DFT results

ZnBeTe2 (space group P-4m2) was studied in r2SCANh, where its atomic volume equals 25.5 Å³ per atom. Within hybrid DFT (HSE06), HgP4 (space group P-3m1) is found to have a theoretical E_gap of 0.74 eV. Within DFT (r2SCAN), the (210) surface of TaGe (space group Pnma) is found to have a surface energy γ of 0.84 J m-2. Sc2Co2Ni15 (space group P63/mmc) was studied in DFT (r2SCAN), where its atomic volume equals 11.8 Å³ per atom. Within DFT (r2SCAN), KAlTe2 (space group I4/mcm) is found to have an atomic volume of 32.7 Å³ per atom. Within DFT (r2SCAN), ZnSc2Se4 (space group Fd-3m) is found to have an atomic volume of 23.8 Å³ per atom. BaZr(BO3)2 (space group R-3c) was studied in hybrid DFT (HSE06), where its theoretical E_gap equals 6.15 eV. TaO(PO4) (space group Pnma) was studied in hybrid DFT (HSE06), where its ΔH_f equals -2.73 eV per atom. Within hybrid DFT (HSE06), PrNbO4 (space group C2/c) (remark: 4f levels left out) is found to have a theoretical smallest direct band-gap energy E_g,dir of 5.43 eV and a theoretical SOC-corrected band gap of 5.39 eV. Within DFT (r2SCAN), the Ag8Au3 (113) surface (space group C2/m) is found to have a surface energy γ of 0.92 J m-2. Within rev-vdW-DF2, Y3C (space group R-3m) is found to have a mass per unit volume of 4.64 g/cc, a formation energy with respect to competing phases of 60 meV atom⁻¹ and an electronic DOS g(E_F) of 1.10 per eV per atom. Within DFT (r2SCAN), Fe2P-type Pt2Ge (space group P-62m) is found to have a bulk modulus of 186 GPa. SrAu2O4 (space group I4_1/a) was studied in DFT (r2SCAN) (remark: without LO-TO splitting), where its highest-frequency Γ mode without LO–TO splitting equals 624 cm-1. Within HSE06 with spin-orbit coupling, MgHg4Te5 (space group I-4m2) is found to have a theoretical E_gap of 0.20 eV. La4Cu3MoO12 (space group P2_1/m) was studied in r2SCAN+U (remark: the magnetic order is undecided), where its max. atomic moment equals 0.62 Bohr magnetons, its spontaneous magnetization equals 0.00 T and its ferromagnetic stabilization energy relative to the lowest competing magnetic order equals -42 meV per magnetic atom. the SrLa2O4 (001) surface (space group Pnma) was studied in DFT (r2SCAN), where its surface energy γ equals 0.68 J m-2.